* cobalt (P6_3/mmc), (0001) cleavage with Fe replacing Co atoms at the fracture plane, 4.78 Fe atoms/nm² (1 per 4 primitive surface cells), charge-neutral supercell, cleaved between atomic layers 1.98 Å apart: DFT-PBEsol (remark: this method missed its lab check) segregation energy per Fe atom from the bulk to the relaxed fracture surface (negative for an embrittler) -0.04 eV, relative change in relaxed work of separation with respect to the pure crystal -0.7 %